Calculations on a surface Zn atom (bonded to 3 O, and to C of the adsorbate; 1.0 Å below the adsorbate-free surface's top heavy atom) beside intact adsorbed AlEt3 on clean surface of InGaZnO4 in the amorphous phase (adsorbate coverage of 0.86 per nm²) with PBEsol ΔSCF on r2SCAN+rVV10 geometries (remark: its lab check passed, but had no case like this; one small patch, and a learned potential made the glass; at best metastable, as a reacted form is lower) yield a core-level Zn 2p3/2 binding-energy shift (relative to the substrate's own line) of 0.68 eV.